DFT results

crystal  space group  case  method  energy released on O2 uptake [eV per molecule]  first-step gravimetric O2 capacity [%]
Zr3Mo2Ga3B  P63/mcm  species: O2  r²SCAN  10.47  1.1